Computed values

According to r²SCAN+rVV10, a short-circuited TiN(110)/Hf₀.₅Zr₀.₅O₂(001)/TiN(110) capacitor with a ferroelectric Pca2_1 film (8 cation planes thick, ordered alloy, rock-salt TiN strained to fit the film, abrupt single-domain model, polarization counted from cubic fluorite, planes counted from the interface that the polarization points away from) (remark: not checked against measurements) has an average Bader charge of the cations in cation plane 1 of 2.58 e, an average Bader charge of the cations in cation plane 2 of 2.66 e, an average Bader charge of the cations in cation plane 3 of 2.67 e, an average Bader charge of the cations in cation plane 4 of 2.67 e, an average Bader charge of the cations in cation plane 5 of 2.67 e and an average Bader charge of the cations in cation plane 6 of 2.66 e. According to r²SCAN+rVV10, a tetragonal BaTiO₃(001) film (space group P4mm) between two short-circuited SrO-terminated SrRuO₃(001) electrodes (17 cation layers, TiO₂-terminated, -2.2% biaxial strain, cubic perovskite SrRuO₃ strained to match the film, abrupt interfaces, single domain, layers numbered from the interface the polarization points away from) (remark: not checked against measurements) has an average Bader charge of the cations in cation plane 1 of 2.30 e, an average Bader charge of the cations in cation plane 2 of 1.56 e, an average Bader charge of the cations in cation plane 3 of 2.28 e, an average Bader charge of the cations in cation plane 4 of 1.56 e, an average Bader charge of the cations in cation plane 5 of 2.28 e and an average Bader charge of the cations in cation plane 6 of 1.56 e.